Computed values

According to DFT (PBEsol), the Ta-Mn-Ir compound TaMnIr6 (P4/mmm) (spins up-up-down) (remark: doubtful) has an energy relative to the parallel start of 56.31 meV per Mn atom.
At the DFT-LDA level, B2SbAs (P-4m2) shows a volume of 15.4 Å³/atom.
According to EAM (force field), the Ag-Cu compound Ag9Cu (C2/m) (+1% uniaxial strain along [001]) has a volume of 16.6 Å³/atom.
According to rVV10, C8H9NSe (P-1) (+1.5% biaxial strain in the (001) plane) (remark: doubtful) has a hole mass (harmonic mean over directions) of 3.469 m_e.
At the HSE06+D3 level, C10H6Te2 (P-1) (-3.6% biaxial strain in the (001) plane, other dimensions held) shows a mean distance to the nearest neighbour of 1.259 Å, a shortest distance from H to its first shell of neighbours of 1.080 Å and a longest distance from H to its first shell of neighbours of 1.083 Å.
According to SG4, the scandium tin nitride Sc2SnN (P63/mmc) has a volume of 16.6 Å³/atom.
At the DFT (PBEsol) level, the Ta-Ag-Au-Zn compound Ta3AgAu2Zn6 (Cmmm) (remark: without LO-TO splitting) shows a highest zone-center phonon frequency of 199 cm-1.
According to DFT (PBEsol), InAsS4 (I-4) has a calculated smallest direct gap of 2.071 eV.